RPBE//r2SCAN+rVV10 gives the reaction NiH2* → Ni vacancy + NiH2(g) at a top Ni atom (originally bonded to 5 Cl) on NiCl2(10-14) (1.44 nm² cell) (remark: not checked against measurements; another spin state is close in energy; includes a rearrangement of the surface) an energy change on desorption of the etch product of 2.90 eV.
rev-vdW-DF2//r2SCAN+rVV10 gives the reaction Al(SCH3)3* → Al(SCH3)3(g) at the added Al atom (originally bonded to 5 F) on α-AlF<sub>3</sub>(01-12) with a single AlF<sub>3</sub> ad-unit (in-plane supercell area: 1.92 nm2) (remark: not checked against measurements) an energy change on desorption of the etch product of 3.23 eV.
ωB97M-V//r2SCAN+rVV10 gives the reaction Mg(CF3COO)2* → Mg vacancy + Mg(CF3COO)2(g) at a top Mg atom (originally bonded to 5 Cl) on (10-14) facet of MgCl<sub>2</sub> (in-plane supercell area: 1.56 nm2) (remark: not checked against measurements) an energy change on desorption of the etch product of 3.27 eV.
rev-vdW-DF2//r2SCAN+rVV10 gives the reaction Hf(acac)4* → Hf vacancy + Hf(acac)4(g) at a top Hf atom (originally bonded to 5 F and 1 O) on amorphous HfO2 with 6.7 F per nm² (1.19 nm² cell) (remark: not checked against measurements; a state may be metastable; crowded by its periodic images; one patch of a glass that a learned potential made; the surface is metastable, as it has a lower form) an energy change on desorption of the etch product of 3.64 eV.
ωB97M-V//r2SCAN+rVV10 gives the reaction MgCl2(CO)* + 2 H* (on O) → Mg vacancy holding 2 H + MgCl2(CO)(g) at a top Mg atom (originally bonded to 5 O) on clean MgO(100) (in-plane supercell area: 1.41 nm2) (remark: not checked against measurements; a state may be metastable) an energy change on desorption of the etch product of 2.76 eV.
r2SCAN+rVV10 predicts that the reaction Ga(Me2amd)* + 2 F* → Ga vacancy + GaF2(Me2amd)(g) (Me2amd = N,N'-dimethylacetamidinate) at a top Ga atom (originally bonded to 3 F and 2 O) on (010) surface of fluorinated β-Ga<sub>2</sub>O<sub>3</sub>, 11.6 F atoms/nm² (in-plane supercell area: 1.37 nm2) (remark: not checked against measurements; the surface is metastable, as it has a lower form) has an energy change on desorption of the etch product of 5.61 eV.
r2SCAN+rVV10 gives the reaction HfCl2* + 2 F* → Hf vacancy + HfF2Cl2(g) at a top Hf atom (originally bonded to already come out onto the surface, 6.3 Å from its site, and has 6 F) on fluorinated m-HfO<sub>2</sub>(-111) with 18.3 F/nm² (after surface restructuring, in a cell of 1.31 nm²) (remark: not checked against measurements; the surface has many rebuilt forms, and lower ones may exist; the surface is metastable, as it has a lower form) an energy change on desorption of the etch product of 2.75 eV.
r2SCAN+rVV10 predicts that the reaction ScCl3* → Sc vacancy + ScCl3(g) at a top Sc atom (originally bonded to 6 F) on ScF<sub>3</sub> (100) facet at its site of sixfold coordination (in-plane supercell area: 1.62 nm2) (remark: not checked against measurements; a state may be metastable; includes a rearrangement of the surface; the vacancy's form may be peculiar to r2SCAN+rVV10) has an energy change on desorption of the etch product of 4.28 eV.
rev-vdW-DF2//r2SCAN+rVV10 gives the reaction Sn(acac)4* → Sn vacancy + Sn(acac)4(g) at a top Sn atom (originally bonded to 5 O and 1 F) on fluorinated rutile SnO2(110), with 9.3 F per nm² (1.29 nm² cell) (remark: not checked against measurements; a state may be metastable; crowded by its periodic images; sensitive to the slab's thickness) an energy change on desorption of the etch product of 2.59 eV.
ωB97M-V//r2SCAN+rVV10 gives the reaction Ti(CH3COO)4* + 4 H* (on O) → Ti vacancy holding 4 H + Ti(CH3COO)4(g) at a top Ti atom (originally bonded to 5 O) on uncovered (110) surface of TiO<sub>2</sub> in the rutile structure (in-plane supercell area: 1.15 nm2) (remark: not checked against measurements; a state may be metastable; crowded by its periodic images; sensitive to the slab's thickness) an energy change on desorption of the etch product of 3.49 eV.
r2SCAN+rVV10 predicts that the reaction Li(OCH3)* → Li vacancy + Li(OCH3)(g) at a top Li atom (originally bonded to 5 F) on (100) facet of LiF (in-plane supercell area: 1.18 nm2) (remark: not checked against measurements) has an energy change on desorption of the etch product of 3.89 eV.
RPBE//r2SCAN+rVV10 gives the reaction Zr(hfac)3* + F* → Zr vacancy + ZrF(hfac)3(g) at a top Zr atom (originally bonded to 6 F) on β-phase ZrF<sub>4</sub>(-111) (in-plane supercell area: 1.80 nm2) (remark: not checked against measurements; a state may be metastable) an energy change on desorption of the etch product of -1.26 eV.
HSE06-D3(BJ)//r2SCAN+rVV10 predicts that the reaction YH2* + F* → Y vacancy + YH2F(g) at a top Y atom (originally bonded to 8 F) on (010) facet of YF<sub>3</sub> (in-plane supercell area: 1.66 nm2) (remark: not checked against measurements) has an energy change on desorption of the etch product of 6.20 eV.
rev-vdW-DF2//r2SCAN+rVV10 gives the reaction Zn(hfac)* + F* → ZnF(hfac)(g) at the added Zn atom (originally bonded to 5 F) on (110) surface of ZnF<sub>2</sub> with one extra ZnF<sub>2</sub> unit (in-plane supercell area: 1.65 nm2) (remark: not checked against measurements) an energy change on desorption of the etch product of 2.16 eV.
HSE06-D3(BJ)//r2SCAN+rVV10 predicts that the reaction Ga(PMe3)* + 3 F* → Ga vacancy + GaF3(PMe3)(g) at a top Ga atom (originally bonded to 5 F) on GaF3(01-12) at its fivefold site (2.01 nm² cell) (remark: not checked against measurements) has an energy change on desorption of the etch product of 4.98 eV.
rev-vdW-DF2//r2SCAN+rVV10 predicts that the reaction Hf(THF)* + 4 F* → Hf vacancy + HfF4(THF)(g) at a top Hf atom (originally bonded to 6 F) on (100) facet of HfF<sub>4</sub> (in-plane supercell area: 1.52 nm2) (remark: not checked against measurements) has an energy change on desorption of the etch product of 3.24 eV.
r2SCAN+rVV10 predicts that the reaction Co(acac)2* → Co(acac)2(g) at the added Co atom (originally bonded to 3 Co) on (0001) surface of cobalt with one adatom (in-plane supercell area: 1.31 nm2) (remark: not checked against measurements; a state may be metastable; another spin state is close in energy; crowded by its periodic images) has an energy change on desorption of the etch product of 3.36 eV.
r2SCAN+rVV10 predicts that the reaction In(acac)* + 2 F* → In vacancy + InF2(acac)(g) at a top In atom (originally bonded to 3 O and 3 F) on fluorinated bixbyite In<sub>2</sub>O<sub>3</sub>(111), F areal density 3.4 × 10¹⁴ cm⁻² (in-plane supercell area: 1.78 nm2) (remark: not checked against measurements; a state may be metastable) has an energy change on desorption of the etch product of 6.02 eV.
rev-vdW-DF2//r2SCAN+rVV10 gives the reaction AlCl3(py)2* + 3 H* (on O) → Al vacancy holding 3 H + AlCl3(py)2(g) (py = pyridine) at a top Al atom (originally bonded to 3 O) on bare α-Al2O3(0001) (1.37 nm² cell) (remark: not checked against measurements; a state may be metastable; crowded by its periodic images) an energy change on desorption of the etch product of 2.40 eV.
rev-vdW-DF2//r2SCAN+rVV10 predicts that the reaction La(acac)3* → La vacancy + La(acac)3(g) at a top La atom (originally bonded to 8 Cl) on (10-10) facet of LaCl<sub>3</sub> (in-plane supercell area: 1.96 nm2) (remark: not checked against measurements) has an energy change on desorption of the etch product of 3.88 eV.
ωB97M-V//r2SCAN+rVV10 gives the reaction Pb(OCH3)* + F* → Pb vacancy + PbF(OCH3)(g) at a top Pb atom (originally bonded to 7 F) on β-PbF2(111) (1.35 nm² cell) (remark: not checked against measurements; the vacancy's form may be peculiar to r2SCAN+rVV10) an energy change on desorption of the etch product of 2.78 eV.
HSE06-D3(BJ)//r2SCAN+rVV10 gives the reaction Cu(THF)2* + 2 Cl* → Cu vacancy + CuCl2(THF)2(g) at a top Cu atom (originally bonded to 4 Cl) on CuCl2(001) (1.67 nm² cell) (remark: not checked against measurements; a lower magnetic state may exist; a state may be metastable; its electronic state is in doubt) an energy change on desorption of the etch product of 2.45 eV.
HSE06-D3(BJ)//r2SCAN+rVV10 gives the reaction Y(acac)* + 2 F* → Y vacancy + YF2(acac)(g) at a top Y atom (originally bonded to 3 O and 3 F) on fluorinated bixbyite Y<sub>2</sub>O<sub>3</sub>(111), F areal density 3.1 × 10¹⁴ cm⁻² (in-plane supercell area: 1.94 nm2) (remark: not checked against measurements; a state may be metastable) an energy change on desorption of the etch product of 7.58 eV.
ωB97M-V//r2SCAN+rVV10 gives the reaction Cu(py)* + I* → Cu vacancy + CuI(py)(g) (py = pyridine) at a top Cu atom (originally bonded to 3 I) on (110) facet of CuI (in-plane supercell area: 1.52 nm2) (remark: not checked against measurements; includes a rearrangement of the surface; the vacancy's form may be peculiar to r2SCAN+rVV10) an energy change on desorption of the etch product of 3.08 eV.